DFT results

fcc Ir(111) / C54 TiSi2(001) junction, listed from the bottom up, matched at 3:1 surface cells, strained by up to 0.7%, close-packed rows parallel, with a the shortest axis and c the longest by RPBE (remark: the same calculation in r2SCAN missed its lab check; an idealized interface) -> adhesion work of TiSi₂ atop Ir 4.38 J/m^2
Si₂₂C₂₂O₃₃H₆₆ supercell representing low-k OSG (SiCOH) with one terminal methyl per Si, one N2 molecule, at one cell's lowest site, centred 2.29 Å from the nearest atom of the undisturbed glass, closest contact N to H 2.69 Å by PBE0-D3(BJ) on r²SCAN+rVV10 geometries (remark: not checked against measurements; the glass is a bond-switching model) -> solution energy E_sol (gas-phase reference, negative = bound) -0.19 eV
adsorbed RuO₄ on an isolated S-deficient MoS₂ monolayer, one out of every 16 upper-face S atoms being absent, coverage 0.72 per nm², intact by ωB97M-V//r²SCAN+rVV10 (remark: not checked against measurements; at best metastable, as a reacted form is lower in r2SCAN+rVV10) -> binding energy to the surface (negative if bound) -0.38 eV
amorphous SiO2, one H2O molecule, at one cell's bottleneck, centred 2.11 Å from the nearest atom of the undisturbed glass, closest contact H to O 1.79 Å by r²SCAN on r²SCAN+rVV10 geometries (remark: the same calculation in r2SCAN+rVV10 missed its lab check on average over such films; a learned potential made the glass) -> energy barrier for permeation from the gas phase to the highest saddle point on the most favourable path through the glass 0.34 eV, migration barrier from the lowest-energy site to the highest saddle point on the most favorable path through the glass 0.63 eV
amorphous In-Zn-O with In:Zn = 1:2, O atom (bonded to 2 In and 2 Zn; 3.05 Å from the defect) at an O vacancy holding one H (charge +1; as H on metal; the missing O was bonded to 2 In and 2 Zn; nearest metals Zn at 1.9 Å, In at 2.1 Å, In at 2.3 Å, Zn at 2.9 Å and Zn at 3.5 Å) by LAK on r²SCAN geometries (remark: such values missed their lab check; a learned potential made the glass) -> ¹⁷O quadrupolar coupling constant C_Q 1.78 MHz
a-InGaZnO₄ at a low density of 5.53 g/cm³, O atom (neighbours In at 2.09 Å (which has 6 O), In at 2.09 Å (6 O), In at 2.16 Å (6 O)), defect-free, quenched sample 3, 1 eV broadening, energy scale calibrated to ZnO's measured peak by LAK with a full core hole on r²SCAN geometries (remark: such values missed their lab check; a learned potential made the glass) -> O K-edge absorption threshold (taken at a cross-section of 0.25 Mb) 531.31 eV, O K-edge XAS intensity-weighted average energy (IWAE, 528–548 eV) 538.22 eV, location of the 1st of 2 maxima in the O K-edge absorption cross-section 533.2 eV, photon energy of O K-edge absorption peak 2 of 2 538.7 eV
SiC (P63mc), B on Si's site at the Si core of the basal 90° Shockley partial, 4H polytype, Burgers vector 1/3⟨1-100⟩, line along ⟨11-20⟩, glide plane (0001), core structure: glide set, with the double-period reconstruction, one defect per 12.3 Å of line by HSE06 on r²SCAN geometries (remark: the same calculation in r2SCAN missed its lab check in Si) -> defect–dislocation binding energy at E_F = E_V + 0.6 eV, positive for attraction 2.93 eV, defect–dislocation binding energy at E_F = E_V + 2.91 eV, positive for attraction 0.60 eV
isolated neutral H–Kr atom pair, lowest electronic state found, head-on collision, by centre-of-mass energy by scalar-relativistic LDA (remark: not checked against measurements) -> distance of closest approach r_0 at E = 1000 eV 0.1728 angstrom, distance of closest approach r_0 at E = 3000 eV 0.0903 angstrom